formula & symmetry & case & theory & remark & result \\
\hline
CaMoN₃ & C2/m, monoclinic & p-type transport & r2SCAN + SOC & The undoped crystal's own electrons and holes change the coefficient by 10 μV/K or more up to 10¹⁹ per cm³ at 900 K, and the second set's often at heavier doping and lower temperature too. Those values hang on the gap, and on giving electrons and holes the same relaxation time. r2SCAN usually makes a gap too narrow. HSE06 gives these bands a gap of 1.73 eV & thermoelectric power at 900 K and a carrier density of 1e+18 cm⁻³ 282 uV/K; thermoelectric power at 900 K and a carrier density of 1e+19 cm⁻³ 598 uV/K; thermoelectric power at 900 K and a carrier density of 1e+20 cm⁻³ 429 uV/K; thermoelectric power at 900 K and a carrier density of 1e+21 cm⁻³ 227 uV/K \\
15R-zinc monosulfide & R3m, rhombohedral & p-type transport & HSE06 + SOC & - & thermoelectric power at 900 K and a carrier density of 1e+18 cm⁻³ 714 uV/K; thermoelectric power at 900 K and a carrier density of 1e+19 cm⁻³ 516 uV/K; thermoelectric power at 900 K and a carrier density of 1e+21 cm⁻³ 147 uV/K \\
AgZnInF6 & P-31c & holes & r2SCAN + SOC & The holes are so heavy that they may hop rather than move in bands, which the calculation assumes & thermoelectric power at 900 K and a carrier density of 1e+18 cm⁻³ 867 uV/K; thermoelectric power at 900 K and a carrier density of 1e+19 cm⁻³ 669 uV/K; thermoelectric power at 900 K and a carrier density of 1e+20 cm⁻³ 470 uV/K; thermoelectric power at 900 K and a carrier density of 1e+21 cm⁻³ 270 uV/K \\
MgAl₂GeN₄ & I4̄2m, tetragonal & p-type transport & HSE06 + SOC & - & thermoelectric power at 900 K and a carrier density of 1e+18 cm⁻³ 878 uV/K; thermoelectric power at 900 K and a carrier density of 1e+19 cm⁻³ 679 uV/K; thermoelectric power at 900 K and a carrier density of 1e+20 cm⁻³ 481 uV/K; thermoelectric power at 900 K and a carrier density of 1e+21 cm⁻³ 284 uV/K \\
CaAgScF6 & P42nm & electrons & HSE06 + SOC & - & thermoelectric power at 900 K and a carrier density of 1e+18 cm⁻³ -584 uV/K; thermoelectric power at 900 K and a carrier density of 1e+19 cm⁻³ -387 uV/K; thermoelectric power at 900 K and a carrier density of 1e+20 cm⁻³ -198 uV/K; thermoelectric power at 900 K and a carrier density of 1e+21 cm⁻³ -57 uV/K \\
BaSnV₂O₈ & C2/m, monoclinic & n-type conduction & HSE06 + SOC & - & thermoelectric power at 900 K and a carrier density of 1e+18 cm⁻³ -789 uV/K; thermoelectric power at 900 K and a carrier density of 1e+19 cm⁻³ -590 uV/K; thermoelectric power at 900 K and a carrier density of 1e+20 cm⁻³ -392 uV/K; thermoelectric power at 900 K and a carrier density of 1e+21 cm⁻³ -189 uV/K \\
Zn₅Se₄S & R3m, rhombohedral & p-type transport & HSE06 + SOC & - & thermoelectric power at 900 K and a carrier density of 1e+18 cm⁻³ 632 uV/K; thermoelectric power at 900 K and a carrier density of 1e+19 cm⁻³ 435 uV/K; thermoelectric power at 900 K and a carrier density of 1e+20 cm⁻³ 251 uV/K; thermoelectric power at 900 K and a carrier density of 1e+21 cm⁻³ 119 uV/K \\
niobium monoarsenide (NbAs) & I4₁md, tetragonal & p-type transport & HSE06 + SOC & - & thermoelectric power at 900 K and a carrier density of 1e+18 cm⁻³ -4 uV/K; thermoelectric power at 900 K and a carrier density of 1e+19 cm⁻³ -1 uV/K; thermoelectric power at 900 K and a carrier density of 1e+20 cm⁻³ 22 uV/K; thermoelectric power at 900 K and a carrier density of 1e+21 cm⁻³ 70 uV/K \\
rhombohedral lanthanum tungsten nitride & - & p-type transport & HSE06 + SOC & - & thermoelectric power at 900 K and a carrier density of 1e+18 cm⁻³ 780 uV/K; thermoelectric power at 900 K and a carrier density of 1e+19 cm⁻³ 582 uV/K; thermoelectric power at 900 K and a carrier density of 1e+20 cm⁻³ 385 uV/K; thermoelectric power at 900 K and a carrier density of 1e+21 cm⁻³ 195 uV/K \\
RbSbBrF3 & P-1 & electrons & HSE06 + SOC & - & thermoelectric power at 900 K and a carrier density of 1e+18 cm⁻³ -664 uV/K; thermoelectric power at 900 K and a carrier density of 1e+19 cm⁻³ -466 uV/K; thermoelectric power at 900 K and a carrier density of 1e+20 cm⁻³ -273 uV/K; thermoelectric power at 900 K and a carrier density of 1e+21 cm⁻³ -103 uV/K \\
defect-spinel dialuminum trisulfide & - & n-type conduction & r2SCAN + SOC & - & thermoelectric power at 900 K and a carrier density of 1e+18 cm⁻³ -596 uV/K; thermoelectric power at 900 K and a carrier density of 1e+19 cm⁻³ -400 uV/K; thermoelectric power at 900 K and a carrier density of 1e+20 cm⁻³ -216 uV/K; thermoelectric power at 900 K and a carrier density of 1e+21 cm⁻³ -74 uV/K \\
AlGeS & R-3m & electrons & r2SCAN + SOC & The undoped crystal's own electrons and holes change the coefficient by 10 μV/K or more up to 10¹⁸ per cm³ at 600 K and up to 10¹⁹ at 900 K, and the second set's often at heavier doping and lower temperature too. Those values hang on the gap, and on giving electrons and holes the same relaxation time. r2SCAN usually makes a gap too narrow. HSE06 gives these bands a gap of 0.78 eV & thermoelectric power at 900 K and a carrier density of 1e+18 cm⁻³ -19 uV/K; thermoelectric power at 900 K and a carrier density of 1e+19 cm⁻³ -279 uV/K; thermoelectric power at 900 K and a carrier density of 1e+20 cm⁻³ -306 uV/K; thermoelectric power at 900 K and a carrier density of 1e+21 cm⁻³ -137 uV/K \\
Pd(SO₄)₂ & C2/m, monoclinic & n-type conduction & r2SCAN + SOC & The undoped crystal's own electrons and holes change the coefficient by 10 μV/K or more up to 10¹⁸ per cm³ at 900 K, and the second set's often at heavier doping and lower temperature too. Those values hang on the gap, and on giving electrons and holes the same relaxation time. r2SCAN usually makes a gap too narrow. HSE06 gives these bands a gap of 2.83 eV & thermoelectric power at 900 K and a carrier density of 1e+18 cm⁻³ -780 uV/K; thermoelectric power at 900 K and a carrier density of 1e+19 cm⁻³ -596 uV/K; thermoelectric power at 900 K and a carrier density of 1e+20 cm⁻³ -398 uV/K; thermoelectric power at 900 K and a carrier density of 1e+21 cm⁻³ -203 uV/K \\
Cu₂GaAlSe₄ & I4̄, tetragonal & n-type conduction & r2SCAN + SOC & - & thermoelectric power at 900 K and a carrier density of 1e+18 cm⁻³ -387 uV/K; thermoelectric power at 900 K and a carrier density of 1e+19 cm⁻³ -206 uV/K; thermoelectric power at 900 K and a carrier density of 1e+20 cm⁻³ -100 uV/K \\
diindium trisulfide (In₂S₃) & Imm2, orthorhombic & p-type transport & HSE06 + SOC & - & thermoelectric power at 900 K and a carrier density of 1e+18 cm⁻³ 711 uV/K; thermoelectric power at 900 K and a carrier density of 1e+19 cm⁻³ 513 uV/K; thermoelectric power at 900 K and a carrier density of 1e+20 cm⁻³ 315 uV/K; thermoelectric power at 900 K and a carrier density of 1e+21 cm⁻³ 125 uV/K \\
Sn₅O₂(PO₄)₂ & P1̄, triclinic & n-type conduction & HSE06 + SOC & - & thermoelectric power at 900 K and a carrier density of 1e+18 cm⁻³ -616 uV/K; thermoelectric power at 900 K and a carrier density of 1e+19 cm⁻³ -418 uV/K; thermoelectric power at 900 K and a carrier density of 1e+20 cm⁻³ -224 uV/K; thermoelectric power at 900 K and a carrier density of 1e+21 cm⁻³ -70 uV/K \\